Computed values

[HSE06] BrIOTa, two-dimensional crystal: calculated E_g^dir = 1.981 eV
[rev-vdW-DF2] Ni2Cl3Br (C2/m), +3% biaxial strain in the (001) plane (remark: doubtful): electron effective mass m* = 1.24 m0
[PBEsol] GaNPSb (#6), under uniaxial strain of +1.5% in the [001] direction, other dimensions fixed: electronic density of states near the Fermi level (within about 0.2 eV) = 0.116 states/eV per atom, total energy per atom referenced to zero strain = 1.122 meV/atom, uniaxial stress (+ tensile, − compressive) = 1.266 GPa
[LDA] ScN (scandium mononitride) (#225), in the unit cell of InN: Hill shear modulus = 118.7 GPa, aggregate Young's modulus Y (VRH) = 272.9 GPa, elastic stiffness c11 = 232.0 GPa, elastic stiffness c12 = 78.47 GPa, elastic stiffness c44 = 159.0 GPa, Hill-averaged Poisson ratio = 0.149